Calculated properties

optB88-vdW on rev-vdW-DF2 geometries run on diamond(111) surface whose top C atoms each carry one H, ordered monolayer of the alkene C10H20 (C-H* + R-CH=CH2 → C-CH2CH2R*, R = octyl), grafting density 5.21 molecules/nm², 2 per simulation cell (remark: not checked against measurements) finished: grafting energy per molecule from the vapour onto the ungrafted surface (favourable when negative) = -1.22 eV
BEEF-vdW on rev-vdW-DF2 geometries run on bare Ir(111), ordered monolayer of the sulfonic acid C12H26O3S (R-SO3H → RSO3* + ½ H2, R = dodecyl), 5.24 molecules per nm², 1 per cell (remark: not checked against measurements; a thicker slab probably binds a little more strongly) finished: grafting energy per molecule from the vapour onto the ungrafted surface (favourable when negative) = -0.92 eV
BEEF-vdW on rev-vdW-DF2 geometries run on uncovered (110) surface of TiO₂ with the rutile structure, ordered monolayer of the carboxylic acid C8H8O2 (R-COOH → RCOO* + H*, R = benzyl, H* on a surface anion), grafting density 3.49 molecules/nm², 2 per simulation cell (remark: not checked against measurements; sensitive to the slab's thickness) finished: grafting energy per molecule from the vapour onto the ungrafted surface (favourable when negative) = -1.45 eV
r2SCAN+rVV10 on rev-vdW-DF2 geometries run on bare (111)-oriented gold surface, ordered monolayer of C6H6O (R-OH → RO* + ½ H2, R = phenyl), grafting density 3.43 molecules/nm², 1 per simulation cell (remark: not checked against measurements; without the herringbone reconstruction) finished: grafting energy per molecule from the vapour onto the ungrafted surface (favourable when negative) = 0.28 eV, work function of the bare surface = 5.28 eV
rev-vdW-DF2 run on adsorbate-free NiAl(110), ordered monolayer of the carboxylic acid C7H6O2 (R-COOH → RCOO* + ½ H2, R = phenyl), grafting density 3.46 molecules/nm², 2 per simulation cell (remark: not checked against measurements) finished: grafting energy per molecule from the vapour onto the ungrafted surface (favourable when negative) = -1.81 eV, reaction energy per unit area relative to the uncoated surface and gas-phase molecules (negative = favorable) = -6.3 eV/nm², work function of the bare surface = 4.89 eV
rev-vdW-DF2 run on adsorbate-free GaN(101̄0), ordered monolayer of the phosphonic acid C18H39O3P (R-PO(OH)2 → RPO3H* + H*, R = octadecyl, H* on a surface anion), grafting density 3.04 molecules/nm², 1 per simulation cell (remark: not checked against measurements; protons moved, so the layer isn't quite the equation's product) finished: grafting energy per molecule from the vapour onto the ungrafted surface (favourable when negative) = -6.50 eV, reaction energy per unit area relative to the uncoated surface and gas-phase molecules (negative = favorable) = -19.8 eV/nm²
r2SCAN+rVV10 on rev-vdW-DF2 geometries run on bare (111)-oriented aluminum surface, ordered monolayer of the sulfonic acid C12H26O3S (R-SO3H → RSO3* + ½ H2, R = dodecyl), grafting density 4.84 molecules/nm², 1 per simulation cell (remark: not checked against measurements; a thicker slab binds a little more weakly) finished: grafting energy per molecule from the vapour onto the ungrafted surface (favourable when negative) = -2.99 eV
rev-vdW-DF2 run on bare Pt(111), ordered monolayer of the phosphonic acid C10H6F17O3P (R-PO(OH)2 → RPO3H* + ½ H2, R = 1H,1H,2H,2H-perfluorodecyl), 3 molecules per nm², 1 per cell (remark: not checked against measurements) finished: grafting energy per molecule from the vapour onto the ungrafted surface (favourable when negative) = -1.45 eV, reaction energy per unit area relative to the uncoated surface and gas-phase molecules (negative = favorable) = -4.3 eV/nm², work function of the bare surface = 5.98 eV